{"formula": "tetragonal Ru2SrGeAs (100) surface", "sg": "I4mm", "case": "6.3 Å thin film", "xc": "DFT-HSE06", "remark": "doubtful: it includes the strain energy of another functional's geometry", "surface formation energy [J/m²]": 1.66}
{"formula": "cubic AlMoV6", "sg": "Pm-3", "case": "neutral molybdenum vacancy (Vac_Mo), periodic cell with 32 atoms", "xc": "DFT-HSE06", "density of states within about 0.4 eV of the Fermi energy [states/eV per atom]": 0.817}
{"formula": "cubic SnPdScLi (110) surface", "sg": "F-43m", "case": "11.4 Å thin film", "xc": "WC", "work function Φ [eV]": 2.93}
{"formula": "tetragonal Bi3AgTe4", "sg": "I4/mmm", "xc": "MACE-MPA-0 (machine-learned potential)", "elastic stiffness constant C44 [GPa]": 6.41, "highest Γ-point phonon frequency of the simulation cell [1/cm]": 96.89, "Poisson's ratio ν_H in the Hill approximation": 0.343, "polycrystalline longitudinal sound velocity [km s⁻¹]": 2.673, "v_t (polycrystal) [km s⁻¹]": 1.307, "Debye temperature (elastic) [K]": 136.7}
{"formula": "monoclinic InAgMg2Se4 (010) surface", "sg": "Cm", "case": "4.3 Å thin film", "xc": "r2SCAN+rVV10", "surface formation energy [J/m²]": 0.46}
{"formula": "tetragonal Zn2AgPt2 (100) surface", "sg": "P4/mbm", "case": "7.3 Å thin film", "xc": "DFT-HSE06", "calculated bandgap [eV]": 0.00}
{"formula": "monoclinic Al7InP2As6", "sg": "Pm", "xc": "DFT-HSE06", "calculated largest energy gap near the Fermi level [eV]": 2.094, "calculated energy of the lowest unoccupied state relative to the highest occupied state [eV]": 2.094}
{"formula": "wurtz-kesterite SnCoLi2S4", "case": "zinc-for-lithium substitution (ZnLi) (site 2 of 2), substitution level 1/8", "xc": "DFT-HSE06", "calculated energy of the lowest unoccupied state relative to the highest occupied state [eV]": 1.037, "net spin magnetization integrated over the cell [Bohr magnetons]": 11, "maximum atom-resolved spin moment [Bohr magnetons]": 2.592}